Computed values

| Crystal | Space group | Functional | Result |
|---|---|---|---|
| tetragonal La₅ZnGa₂ | No. 140 | r²SCAN | mean Bader charge (La) 0.93 e; mean Bader charge (Zn) -1.70 e; mean Bader charge (Ga) -1.47 e |
| CoPd2Te6 | P-31m | r2SCAN+rVV10 | width of hyperbolic range 0.00 eV; mean interband ε2 from 800 to 2500 nm 44 |
| monoclinic Sr₂YMoO₆ | No. 12 | r2SCAN+U | elastic constant (C44) 51.1 GPa; elastic constant (C55) 87.8 GPa; elastic constant (C66) 43.2 GPa; elastic constant (C15) 16.8 GPa; elastic constant (C25) -20.8 GPa; elastic constant (C35) -21.7 GPa |
| monoclinic LaGaSe₂ | No. 8 | r2SCAN+rVV10 | volume 24.7 Å³ per atom |